Calculated properties

Formula	System	Method	Remark	Result
nitrogen adatom on gold (111)	-	transition-state theory on PBEsol with r2SCAN+rVV10's prefactor	the same calculation in r2SCAN+rVV10 missed its lab check on barriers	hopping rate per path in the easiest direction at 25 °C 27 s⁻¹; hopping rate per path in the easiest direction at 100 °C 5700 s⁻¹; hopping rate per path in the easiest direction at 250 °C 2.5e+06 s⁻¹; hopping rate per path in the easiest direction at 400 °C 7.5e+07 s⁻¹
hydrogen-terminated silicon (100)-(2×1) with singly capped dimer atoms and 0.8 × 10¹⁴ cm⁻² of bromine in place of hydrogen	recoil ejection of SiBr from the surface, kick along the outward normal to the group SiBr as a whole, which has 3 Si-Si bonds to the surface and whose Si lies 2.08 Å below the highest atom, 1.18 nm² cell at 0 K	r²SCAN	Bader's method divides the host's own bonds unreliably	net Bader charge of the kicked silicon atom prior to recoil 0.46 e; avg. Bader charge (bonded Si neighbors, pre-kick) 0.22 e
CH3CO adsorbed on Ir(100)	-	RPBE//rev-vdW-DF2	the same calculation in rev-vdW-DF2 missed its lab check	ΔE_form with CH4, H2O and H2 gases as the energy reference 2.11 eV
first transition state in the aqueous cleavage of the Si-O bond of Si(C(CH3)3)(CH3)2-OSiH3 (a cluster model of a silylated oxide or low-k film) by F⁻	3 further explicit waters, etchant at 1 mol/L, associative path; at this point: Si-F forms	B3LYP-D4/C-PCM	-	interatomic distance r(Si-O) for the bond to the departing group 1.768 Å; magnitude of the imaginary vibrational frequency 111 cm-1; silicon–fluorine separation along the forming bond 2.294 Å; entering group–reaction centre–leaving group angle 173 °
gas-phase formation of Al(NH2)2F and HF from Al(NH2)F2 and NH3 by protonolysis	-	collision-limit rate theory on ωB97M-V//ωB97X-D3(BJ)	this method missed its lab check on rates; no saddle was found, and the real rate may be far lower; the pair may be trapped as a complex	log10 P_rxn per collision (upper limit, 100 °C, high-P limit) -12.8; log10 P_rxn per collision (upper limit, 200 °C, high-P limit) -10.1; log10 P_rxn per collision (upper limit, 300 °C, high-P limit) -8.3; log10 P_rxn per collision (upper limit, 400 °C, high-P limit) -7.0
bare amorphous HfO2	etch step *HfBr3 + HBr(g) → *HfBr3-Br + H (on 1 O), where Br is shared with Hf and Hf (HBr splitting its H-Br bond; once the site has reacted with 3 HBr), 1.19 nm² cell	HSE06-D3(BJ)//r2SCAN+rVV10	not checked against measurements; one patch of a glass that a learned potential made	E_ads before reaction (negative = bound) -0.35 eV
F-terminated α-Al2O3(0001) (10.2 F/nm²)	ligand transfer F* + Al(CH3)3 → CH3* + AlF(CH3)2, which hands CH3 to a top Al atom (originally bonded to 2 O and 2 F; already with 1 CH3 in place of as many F), 1.37 nm² cell	RPBE//r2SCAN+rVV10	r2SCAN+rVV10 missed its lab check on barriers; a higher saddle may lie on the way; a lower path may exist; the saddle may be that of another motion; the starting surface has a lower form	forward activation barrier starting from the adsorbed reactant 1.18 eV; energy of the TS referenced to the separated reactants 0.90 eV
Pd2 adsorbed on single-layer 1T-PtSe2	lowest form found, unreacted with the surface	r2SCAN+rVV10	this method missed its lab check; rests on an intact structure that is metastable against reacting with the surface	Eb = [n E_adatom/slab − E_cluster/slab − (n − 1) E_slab]/n 0.11 eV; dissociation energy for loss of one atom as an isolated adatom 0.22 eV; energy released per atom on forming the adsorbed cluster from free gas-phase atoms (positive if exothermic) 2.82 eV